Computed values

Si4CSn3 in Cm by r2SCAN meta-GGA (remark: doubtful) -> density of states within about 0.4 eV of the Fermi level 0.277 states/eV per atom
ZrMnGa5 in P4/mmm, neutral Mn vacancy, 28-atom cell by HSE06 hybrid DFT -> density of states within about 0.4 eV of the Fermi level 0.285 states/eV per atom, spin polarisation near the Fermi level 7.98 %, net spin moment of the cell 9.266 μB, largest spin moment on one atom 3.526 μB
SrPtCuGa2 in Cmme, Sn_{Ga} (5-fold site), sublattice concentration 1/12 by DFT (PBEsol) -> density of states within about 0.4 eV of the Fermi level 0.477 states/eV per atom
Cr2CuN in Pmmn by r2SCAN meta-GGA (remark: doubtful: the average over energy may be far from the value at the Fermi level itself, and can even change the other way) -> density of states within about 0.4 eV of the Fermi level 0.754 states/eV per atom
ZrTiTa12W2 in Fm-3 by SCAN+rVV10 -> density of states within about 0.4 eV of the Fermi level 0.948 states/eV per atom, energy of mixing from TiTa6W and ZrTa6W in the Pm-3 structure -9.458 meV/atom
CaPd12 in P6/mmm, Ni_{Pd} (10-fold site), sublattice concentration 1/36 by r2SCAN meta-GGA -> density of states within about 0.4 eV of the Fermi level 1.271 states/eV per atom, spin polarisation near the Fermi level -9.07 %, largest spin moment on one atom 1.208 μB
La2Ni4GeSb3 in P-4m2 by DFT (PBEsol) -> density of states within about 0.4 eV of the Fermi level 0.532 states/eV per atom
HfNb2VN4 in P3m1, Vac_{N}^{0} (next to 3 Hf, 1 N and 3 V), 32 atoms/cell by MS-PBEl -> density of states within about 0.4 eV of the Fermi level 0.369 states/eV per atom
NiAs-type aluminum phosphide, C_{P}, sublattice concentration 1/18 by DFT (PBEsol) -> density of states within about 0.4 eV of the Fermi level 0.255 states/eV per atom
La4SnSbSe2 in P2/m by r2SCAN+D3(BJ) (remark: doubtful) -> density of states within about 0.4 eV of the Fermi level 0.324 states/eV per atom
Pd5Au2Cu in I4/mmm, neutral Cu-on-Au antisite, 32-atom cell by DFT (PBEsol) -> density of states within about 0.4 eV of the Fermi level 1.080 states/eV per atom
Ir3Ni in Pmmm by DFT (PBEsol) -> density of states within about 0.4 eV of the Fermi level 1.142 states/eV per atom
ZrPt2Si2 in P4/nmm, Si_{i}^{0}, 40 atoms/cell by r2SCAN meta-GGA -> density of states within about 0.4 eV of the Fermi level 0.390 states/eV per atom
RuSn2 in I4/mcm, Au substituting for Ru, 1 in 8 by DFT-LDA -> density of states within about 0.4 eV of the Fermi level 0.565 states/eV per atom
Hf2RuSi2 in C2/m, V_{Hf}^{0} (16-fold site), 30 atoms/cell by HSE06 hybrid DFT -> density of states within about 0.4 eV of the Fermi level 0.375 states/eV per atom
HfMoPt4Si6 in Pm, neutral Si vacancy (next to 2 Hf, 4 Pt and 2 Si), 24-atom cell by DFT (PBEsol) -> density of states within about 0.4 eV of the Fermi level 0.308 states/eV per atom
In3Sn in Pm-3m, V_{In}^{0}, 32 atoms/cell by DFT-LDA (remark: doubtful) -> density of states within about 0.4 eV of the Fermi level 0.536 states/eV per atom
beta-TiCu4 by HISS -> density of states within about 0.4 eV of the Fermi level 0.293 states/eV per atom
HfNb2Mo3 in P4/mmm, Ti substituting for Nb, 1 in 8 by HSE06 hybrid DFT -> density of states within about 0.4 eV of the Fermi level 0.945 states/eV per atom
Sr2Zn3Ga5 in P-4m2 by MS0 (remark: doubtful) -> density of states within about 0.4 eV of the Fermi level 0.307 states/eV per atom
CuZn2Al in I4/mmm by r2SCAN meta-GGA -> density of states within about 0.4 eV of the Fermi level 0.313 states/eV per atom
Mg12In3Bi in P4/mmm by r2SCAN meta-GGA (remark: doubtful) -> density of states within about 0.4 eV of the Fermi level 0.350 states/eV per atom
Lu2FeS4 in Fd-3m, Al_{Fe}, sublattice concentration 1/4 by DFT (PBEsol) -> density of states within about 0.4 eV of the Fermi level 0.403 states/eV per atom, spin polarisation near the Fermi level -92.52 %, net spin moment of the cell 11.17 μB, largest spin moment on one atom 3.115 μB
TaTi2Ni3Al18 in C2 by r2SCAN meta-GGA -> density of states within about 0.4 eV of the Fermi level 0.367 states/eV per atom, energy of mixing from TiNiAl6 and TaNiAl6 in the C2 structure 0.723 meV/atom